Crystal  Symmetry  System  Theory  Remark  Result
hexagonal La2O3  -  Sr–vacancy defect pair (Sr_La–V_O), minimum-energy configuration at every charge state  HSE06  not checked against measurements  V_rel (q = -1, E_F = VBM) 10.0 Å³; relaxation volume ΔV_rel of the -1 charge state, Fermi energy at the conduction band edge 9.2 Å³; slope of defect formation energy vs. (001) biaxial tensile strain, charge state -1, Fermi level at VBM -101 meV/%; minimum ∂E_form/∂ε over orientations, uniaxial tension along [100] with lateral relaxation, charge state -1, Fermi level at E_v -28 meV/%; upper limit over orientations of the formation energy vs. tensile strain slope, uniaxial stress along [100], charge -1, Fermi energy at the valence band edge -12 meV/%
4H-SiC  P6_3mc  defect pair of an As dopant on a Si site and a vanadium dopant on a Si site, minimum-energy configuration at every charge state  DD-r2SCAN  not checked against measurements  defect relaxation volume for q = 0 7.9 Å³; dE_f/dε for biaxial strain in the (001) plane, tension positive, q = 0 -239 meV/%; strain sensitivity of the defect formation energy under [100] uniaxial tensile stress, signed minimum over orientations (q = 0) -96 meV/%; strain sensitivity of the defect formation energy under [100] uniaxial tensile stress, signed maximum over orientations (q = 0) -95 meV/%
wurtzite GaN  P6_3mc  F–Mn defect pair (F_N–Mn_Ga), minimum-energy configuration at every charge state  HSE06  not checked against measurements  V_rel (q = +2, E_F = VBM) 7.6 Å³; relaxation volume ΔV_rel of the +2 charge state, Fermi energy at the conduction band edge 19.8 Å³; slope of defect formation energy vs. (001) biaxial tensile strain, charge state +2, Fermi level at VBM -265 meV/%; minimum ∂E_form/∂ε over orientations, uniaxial tension along [100] with lateral relaxation, charge state +2, Fermi level at E_v -110 meV/%; upper limit over orientations of the formation energy vs. tensile strain slope, uniaxial stress along [100], charge +2, Fermi energy at the valence band edge -80 meV/%
baddeleyite-type HfO2  -  Sr–vacancy defect pair (Sr_Hf–V_O), minimum-energy configuration at every charge state  DD-r2SCAN  not checked against measurements  V_rel (q = -1, E_F = VBM) 8.7 Å³; relaxation volume ΔV_rel of the -1 charge state, Fermi energy at the conduction band edge 7.4 Å³
Cu2O  Pn-3m  Ca interstitial, in the most stable geometry along its diffusion pathway  HSE06  a rival form or path lies close; not checked against measurements  V_rel (q = +2, E_F = VBM) 12.8 Å³; relaxation volume ΔV_rel of the +2 charge state, Fermi energy at the conduction band edge 20.4 Å³
3C-GaP  -  antisite Ga on the P sublattice, minimum-energy configuration at every charge state  DD-r2SCAN  the spin is unsure; not checked against measurements  defect relaxation volume for q = 0 8.2 Å³; (dE_f/dε_∥)_min over orientations, (001) biaxial strain, tension positive, q = 0 -81 meV/%; biaxial strain coefficient of the defect formation energy ((001) plane, tensile positive), highest value over all orientations, charge state 0 -39 meV/%; strain sensitivity of the defect formation energy under [110] uniaxial tensile stress, signed minimum over orientations (q = 0) -72 meV/%; strain sensitivity of the defect formation energy under [110] uniaxial tensile stress, signed maximum over orientations (q = 0) -7 meV/%
theta-Al2O3  -  S–vacancy defect pair (S_O–V_O), in the most stable geometry along its diffusion pathway  PBEsol  a rival form or path lies close; not checked against measurements  V_rel (q = +2, E_F = VBM) 15.2 Å³; relaxation volume ΔV_rel of the +2 charge state, Fermi energy at the conduction band edge 29.6 Å³
zincblende GaAs  -  Rh dopant on a Ga site, minimum-energy configuration at every charge state  HSE06  -  V_rel (q = -1, E_F = VBM) -0.8 Å³; relaxation volume ΔV_rel of the -1 charge state, Fermi energy at the conduction band edge -19.6 Å³; slope of defect formation energy vs. (001) biaxial tensile strain, charge state -1, Fermi level at VBM 4 meV/%; formation energy change per unit tensile strain under [110] uniaxial stress, q = -1, E_F at the valence band maximum 2 meV/%
β-Si3N4  P63/m  Hf on Si's site next to a vacancy of N, in its lowest form at each charge  DD-r2SCAN  not checked against measurements  V_rel (q = +1, E_F = VBM) 5.2 Å³; relaxation volume ΔV_rel of the +1 charge state, Fermi energy at the conduction band edge 7.4 Å³; slope of defect formation energy vs. (001) biaxial tensile strain, charge state +1, Fermi level at VBM -123 meV/%; minimum ∂E_form/∂ε over orientations, uniaxial tension along [100] with lateral relaxation, charge state +1, Fermi level at E_v -116 meV/%; upper limit over orientations of the formation energy vs. tensile strain slope, uniaxial stress along [100], charge +1, Fermi energy at the valence band edge 40 meV/%
zinc-blende ZnSe  F-43m  Li on Zn's site next to N on Se's site, in its lowest form at each charge  DD-r2SCAN  not checked against measurements  V_rel (q = -1, E_F = VBM) -20.9 Å³; relaxation volume ΔV_rel of the -1 charge state, Fermi energy at the conduction band edge -32.1 Å³; slope of defect formation energy vs. (001) biaxial tensile strain, charge state -1, Fermi level at VBM 72 meV/%; minimum ∂E_form/∂ε over orientations, uniaxial tension along [110] with lateral relaxation, charge state -1, Fermi level at E_v 30 meV/%; upper limit over orientations of the formation energy vs. tensile strain slope, uniaxial stress along [110], charge -1, Fermi energy at the valence band edge 42 meV/%
baddeleyite (ZrO2)  -  F–Sc defect pair (F_O–Sc_Zr), minimum-energy configuration at every charge state  DD-r2SCAN  not checked against measurements  V_rel (q = +1, E_F = VBM) -0.6 Å³; relaxation volume ΔV_rel of the +1 charge state, Fermi energy at the conduction band edge -0.3 Å³
alpha-quartz SiO2  P3221  C on O's site next to interstitial Cu, in its lowest form at each charge  r2SCAN  the spin is unsure; not checked against measurements  V_rel (q = +1, E_F = VBM) 17.3 Å³; relaxation volume ΔV_rel of the +1 charge state, Fermi energy at the conduction band edge 32.2 Å³
bcc Nb  -  Ta–vacancy pair (Ta_Nb–V_Nb), in the most stable geometry along its diffusion pathway  RPBE  the same calculation in PBEsol missed its lab check  V_rel -7.6 Å³
w-AlN  -  Ga–Si defect pair (Ga_Al–Si_Al), minimum-energy configuration at every charge state  r2SCAN  not checked against measurements  V_rel (q = -1, E_F = VBM) 6.2 Å³; relaxation volume ΔV_rel of the -1 charge state, Fermi energy at the conduction band edge -0.6 Å³; slope of defect formation energy vs. (001) biaxial tensile strain, charge state -1, Fermi level at VBM -130 meV/%; minimum ∂E_form/∂ε over orientations, uniaxial tension along [100] with lateral relaxation, charge state -1, Fermi level at E_v -50 meV/%; upper limit over orientations of the formation energy vs. tensile strain slope, uniaxial stress along [100], charge -1, Fermi energy at the valence band edge -39 meV/%
zinc-blende InP  F-43m  Ta on In's site, in its lowest form at each charge  HSE06  -  defect relaxation volume for q = 0 -4.4 Å³; dE_f/dε for biaxial strain in the (001) plane, tension positive, q = 0 17 meV/%; strain derivative of the defect formation energy under uniaxial tension along [110], charge state 0 9 meV/%
tetragonal rutile SnO2  -  Fe dopant on a Sn site, minimum-energy configuration at every charge state  r2SCAN  not checked against measurements  V_rel (q = -1, E_F = VBM) -2.1 Å³; relaxation volume ΔV_rel of the -1 charge state, Fermi energy at the conduction band edge -10.6 Å³
TaTiN2  I4_1/amd  H at a vacancy trap on the Ta sublattice, H neighboring 1 N, after a single Ti hop from its own site to one normally held by Ta  r2SCAN  the real crystal is probably full of vacancies, unlike this ideal one; rough, from a coarse k-mesh  V_rel -2.4 Å³
cubic Sc2O3  Ia-3  Ca interstitial, in the most stable geometry along its diffusion pathway  PBEsol  not checked against measurements  V_rel (q = +2, E_F = VBM) 14.0 Å³; relaxation volume ΔV_rel of the +2 charge state, Fermi energy at the conduction band edge 15.9 Å³
diamond-cubic Ge  -  Bi-vacancy complex (Bi_Ge–V_Ge), minimum-energy configuration at every charge state  r2SCAN  the spin is unsure  V_rel (q = -1, E_F = VBM) -4.4 Å³; relaxation volume ΔV_rel of the -1 charge state, Fermi energy at the conduction band edge -11.8 Å³; slope of defect formation energy vs. (001) biaxial tensile strain, charge state -1, Fermi level at VBM 25 meV/%; minimum ∂E_form/∂ε over orientations, uniaxial tension along [110] with lateral relaxation, charge state -1, Fermi level at E_v 8 meV/%; upper limit over orientations of the formation energy vs. tensile strain slope, uniaxial stress along [110], charge -1, Fermi energy at the valence band edge 17 meV/%
rhombohedral AlLaO3  R-3c  vanadium dopant on an Al site, minimum-energy configuration at every charge state  HSE06  rough, as the host's stress is far from linear; not checked against measurements  defect relaxation volume for q = 0 6.3 Å³
bromellite (BeO)  -  F–vacancy defect pair (F_O–V_O), in the most stable geometry along its diffusion pathway  HSE06  a rival form or path lies close; not checked against measurements  V_rel (q = +1, E_F = VBM) 0.2 Å³; relaxation volume ΔV_rel of the +1 charge state, Fermi energy at the conduction band edge 8.2 Å³
ordered Hf0.5Zr0.5O2  Pc  N–N defect pair (N_O–N_O), ordered phase of the alloy, minimum-energy defect configuration at each q  HSE06  not checked against measurements  V_rel (q = +1, E_F = VBM) 5.7 Å³; relaxation volume ΔV_rel of the +1 charge state, Fermi energy at the conduction band edge 7.4 Å³
AlNi3  Pm-3m  N interstitial, most stable position, N coordination: 6 Ni  r2SCAN  run without spin, though r2SCAN would give the crystal moments; rough, from a coarse k-mesh  V_rel 8.4 Å³
β-Ga2O3  C2/m  Ir dopant on a Ga site, minimum-energy configuration at every charge state  HSE06  not checked against measurements  V_rel (q = +1, E_F = VBM) 2.6 Å³; relaxation volume ΔV_rel of the +1 charge state, Fermi energy at the conduction band edge 10.0 Å³
BN  F-43m  Mg dopant on a B site, minimum-energy configuration at every charge state  DD-r2SCAN  not checked against measurements  V_rel (q = -1, E_F = VBM) 10.1 Å³; relaxation volume ΔV_rel of the -1 charge state, Fermi energy at the conduction band edge 9.5 Å³; slope of defect formation energy vs. (001) biaxial tensile strain, charge state -1, Fermi level at VBM -406 meV/%; formation energy change per unit tensile strain under [110] uniaxial stress, q = -1, E_F at the valence band maximum -205 meV/%
Al3Pt2  P-3m1  N interstitial, with one Pt atom displaced off-site  r2SCAN  -  relaxation volume in a 180-site supercell 2.2 Å³; shortest defect–Al distance 1.86 Å; Bader charge on the N point-defect atom -2.47 e
Si-I  -  Ga–Cr defect pair (Ga_Si–Cr_i), minimum-energy configuration at every charge state  HSE06  -  defect relaxation volume for q = 0 11.3 Å³; dE_f/dε for biaxial strain in the (001) plane, tension positive, q = 0 -87 meV/%; strain sensitivity of the defect formation energy under [110] uniaxial tensile stress, signed minimum over orientations (q = 0) -44 meV/%; strain sensitivity of the defect formation energy under [110] uniaxial tensile stress, signed maximum over orientations (q = 0) -38 meV/%
Si2N2O  Cmc21  B on Si's site next to O on N's site, in its lowest form at each charge  r2SCAN  not checked against measurements  defect relaxation volume for q = 0 -6.6 Å³; dE_f/dε for biaxial strain in the (001) plane, tension positive, q = 0 74 meV/%; strain derivative of the defect formation energy under uniaxial tension along [100], charge state 0 39 meV/%
bixbyite In2O3  Ia-3  C on O's site next to Ti on In's site, in its lowest form at each charge  HSE06  not checked against measurements  V_rel (q = +1, E_F = VBM) -2.8 Å³; relaxation volume ΔV_rel of the +1 charge state, Fermi energy at the conduction band edge 3.1 Å³; min. slope of formation energy vs. (001) biaxial tensile strain across orientational variants of the defect, q = +1, E_F = VBM -21 meV/%; upper bound over defect orientations of the formation energy change per unit tensile biaxial strain in the (001) plane, charge +1, Fermi level at VBM 95 meV/%; minimum ∂E_form/∂ε over orientations, uniaxial tension along [110] with lateral relaxation, charge state +1, Fermi level at E_v -26 meV/%; upper limit over orientations of the formation energy vs. tensile strain slope, uniaxial stress along [110], charge +1, Fermi energy at the valence band edge 59 meV/%
WSi2  I4/mmm  F interstitial, another low-energy site, F with 1 Si and 2 W neighbors, 1.04 Å from the nearest ideal Si lattice position  r2SCAN  rough, from a coarse k-mesh  V_rel 14.0 Å³
MgO  Fm-3m  N–Sc defect pair (N_O–Sc_Mg), minimum-energy configuration at every charge state  r2SCAN  not checked against measurements  defect relaxation volume for q = 0 6.9 Å³; (dE_f/dε_∥)_min over orientations, (001) biaxial strain, tension positive, q = 0 -102 meV/%; biaxial strain coefficient of the defect formation energy ((001) plane, tensile positive), highest value over all orientations, charge state 0 -94 meV/%; strain sensitivity of the defect formation energy under [110] uniaxial tensile stress, signed minimum over orientations (q = 0) -48 meV/%; strain sensitivity of the defect formation energy under [110] uniaxial tensile stress, signed maximum over orientations (q = 0) -44 meV/%
Ag  Fm-3m  Cu_Ag at the ISF on the (111) plane  r2SCAN (VASP)  -  relaxation volume Ω_rel in the bulk-like region distant from the fault -5.2 Å³